1. La7GeN5 (Cmcm): r2SCAN states at the Fermi level per eV per atom of its element (La 5d) 0.44, states at the Fermi level per eV per atom of its element (La 4f) 0.046, states at the Fermi level per eV per atom of its element (Ge 4s) 0.007, states at the Fermi level per eV per atom of its element (Ge 4p) 0.30, states at the Fermi level per eV per atom of its element (N 2p) 0.037
2. CaBiInBr6 (P-31c): r2SCAN+rVV10 field gradient Vzz (Br) 19.9 ×10²¹ V/m², field gradient's asymmetry (Br) 0.61, quadrupole coupling size (Br) 149 MHz, highest NQR line (Br) 78.8 MHz